Computed values

Within PBE, FeBrCl [P4/nmm, no. 129] (remark: doubtful: the result may have an error that comes from the set-up or the analysis) is found to have an average DOS within approximately ±0.2 eV of the Fermi level of 1.765 states/eV per atom and a spin polarization around the Fermi energy of -99.79 %. Within PBEsol, Ga4PSb3 [Cm] (remark: doubtful) is found to have an average DOS within approximately ±0.2 eV of the Fermi level of 0.040 states/eV per atom. Within PBE, TiW [Cmmm, no. 65] (uniaxial [010] strain of +1.5%) is found to have an average DOS within approximately ±0.2 eV of the Fermi level of 1.386 states/eV per atom, a mean Fermi speed of 3.981 10⁵ m/s, an energy difference ΔE with respect to the unstrained lattice of 2.430 meV atom⁻¹ and a longitudinal stress in uniaxial tension (+) or compression (−) of 3.228 GPa. MnP-type iron arsenide [Pnma, no. 62] ((100) in-plane biaxial strain of -0.75%) was studied in LAK (remark: doubtful), where its average DOS within approximately ±0.2 eV of the Fermi level equals 0.067 states/eV per atom. Within r2SCAN+rVV10, WReS3Se [P3m1, no. 156] is found to have an average DOS within approximately ±0.2 eV of the Fermi level of 0.470 states/eV per atom. Within RPBE, Sr2TiRuO6 [P4/mmm, no. 123] ((001) in-plane biaxial strain of -2.25%) is found to have an average DOS within approximately ±0.2 eV of the Fermi level of 0.317 states/eV per atom. Within PBEsol, LaFe2BiO6 [R32] is found to have an average DOS within approximately ±0.2 eV of the Fermi level of 0.568 states/eV per atom, a spin polarization around the Fermi energy of -66.14 % and a largest on-site spin moment of 2.659 μ_B. Within r2SCAN, a freestanding sheet of Pt2STe (εxx = +1%, other strain components zero, x ∥ shortest lattice vector) is found to have an average DOS within approximately ±0.2 eV of the Fermi level of 0.529 states/eV per atom. Within LDA, RuCo2PtAl4 [Cmmm] (-0.5% biaxial strain in the (001) plane) is found to have an average DOS within approximately ±0.2 eV of the Fermi level of 0.350 states/eV per atom, an energy difference ΔE with respect to the unstrained lattice of 0.493 meV atom⁻¹ and a mean in-plane normal stress in the tension-positive convention of -1.589 GPa. Within r2SCAN+rVV10, NaAg4Bi2 [R-3m, no. 166] is found to have an average DOS within approximately ±0.2 eV of the Fermi level of 0.278 states/eV per atom. PbSrTa2O6 [P4/mmm, no. 123] was studied in r2SCAN+SOC (remark: doubtful), where its average DOS within approximately ±0.2 eV of the Fermi level equals 0.429 states/eV per atom. Within LDA, Ti2TaNbN4 [R3m] (-1.6% biaxial strain in the (0001) plane) is found to have an average DOS within approximately ±0.2 eV of the Fermi level of 0.427 states/eV per atom. Within PBEsol, Ru2IrNi2Al5 [P4mm] (+0.75% biaxial strain in the (001) plane) is found to have an average DOS within approximately ±0.2 eV of the Fermi level of 0.452 states/eV per atom, an energy difference ΔE with respect to the unstrained lattice of 1.492 meV atom⁻¹ and a mean in-plane normal stress in the tension-positive convention of 2.667 GPa. Within PBEsol, WPN3 [Amm2, no. 38] (+2% biaxial strain in (010), no Poisson relaxation) (remark: doubtful) is found to have an average DOS within approximately ±0.2 eV of the Fermi level of 0.126 states/eV per atom. NbCoCu [Imma, no. 74] ((001) in-plane biaxial strain of +1.6%) was studied in r2SCAN, where its average DOS within approximately ±0.2 eV of the Fermi level equals 1.029 states/eV per atom, its spin polarization around the Fermi energy equals 0.22 % and its largest on-site spin moment equals 1.428 μ_B. PbSi2CGe2 [P3m1, no. 156] ((0001) in-plane biaxial strain of +1.6%) was studied in LDA, where its average DOS within approximately ±0.2 eV of the Fermi level equals 0.253 states/eV per atom. Within r2SCAN+rVV10, Mo7W [Im-3m, no. 229] (uniaxial [001] strain of -2%) (remark: doubtful) is found to have an average DOS within approximately ±0.2 eV of the Fermi level of 0.494 states/eV per atom. WTiS2Se2 [P3m1, no. 156] was studied in r2SCAN+rVV10, where its average DOS within approximately ±0.2 eV of the Fermi level equals 0.297 states/eV per atom. Within r2SCAN, Nb4MoN5 [R-3m] (remark: doubtful) is found to have an average DOS within approximately ±0.2 eV of the Fermi level of 0.493 states/eV per atom. anti-NiAs-type niobium nitride ((0001) in-plane biaxial strain of +0.8%) was studied in LDA, where its average DOS within approximately ±0.2 eV of the Fermi level equals 0.218 states/eV per atom and its mean Fermi speed equals 4.746 10⁵ m/s. Within LDA, W2MoGeSi5 [Cm, no. 8] is found to have an average DOS within approximately ±0.2 eV of the Fermi level of 0.099 states/eV per atom. Within WC, a freestanding sheet of HfTaSe2Te2 (uniaxial ε = +4% along the shortest lattice translation) is found to have an average DOS within approximately ±0.2 eV of the Fermi level of 0.479 states/eV per atom. Within revTPSS, Sn2Si5Ge [P3m1, no. 156] (+1% [11-20] uniaxial strain, lateral dimensions fixed) is found to have an average DOS within approximately ±0.2 eV of the Fermi level of 0.064 states/eV per atom. Within LAK, TbAg2Ga [Fm-3m, no. 225] is found to have an average DOS within approximately ±0.2 eV of the Fermi level of 0.295 states/eV per atom, a mean Fermi speed of 7.034 10⁵ m/s, a spin polarization around the Fermi energy of -12.34 % and a largest on-site spin moment of 5.824 μ_B. ThPd2Si2 [I4/mmm, no. 139] ((001) in-plane biaxial strain of +0.8%) was studied in r2SCAN, where its average DOS within approximately ±0.2 eV of the Fermi level equals 0.416 states/eV per atom, its energy difference ΔE with respect to the unstrained lattice equals 1.352 meV atom⁻¹ and its mean in-plane normal stress in the tension-positive convention equals 1.383 GPa. Fe3Co2Pd [P-3m1, no. 164] was studied in r2SCAN, where its average DOS within approximately ±0.2 eV of the Fermi level equals 0.982 states/eV per atom, its spin polarization around the Fermi energy equals -73.55 % and its largest on-site spin moment equals 3.116 μ_B. Au4AgIn2Sn [Pmm2, no. 25] (uniaxial [100] strain of -1.5%) was studied in PBEsol, where its average DOS within approximately ±0.2 eV of the Fermi level equals 0.319 states/eV per atom, its energy difference ΔE with respect to the unstrained lattice equals 0.578 meV atom⁻¹ and its longitudinal stress in uniaxial tension (+) or compression (−) equals -0.666 GPa. Within rev-vdW-DF2, GeGaInTe4 [I-4m2, no. 119] is found to have an average DOS within approximately ±0.2 eV of the Fermi level of 0.526 states/eV per atom. In3Ag5 [Pm, no. 6] was studied in PBEsol, where its average DOS within approximately ±0.2 eV of the Fermi level equals 0.271 states/eV per atom. Within LDA, SbGa2AlN4 [Pm, no. 6] (remark: doubtful) is found to have an average DOS within approximately ±0.2 eV of the Fermi level of 0.065 states/eV per atom. LiMo3Se6 [P-3m1, no. 164] was studied in PBE, where its average DOS within approximately ±0.2 eV of the Fermi level equals 0.533 states/eV per atom. Pt3Zn3Sn2 [Pmm2, no. 25] ((010) in-plane biaxial strain of -2%) was studied in PBE, where its average DOS within approximately ±0.2 eV of the Fermi level equals 0.343 states/eV per atom and its mean in-plane normal stress in the tension-positive convention equals -2.830 GPa.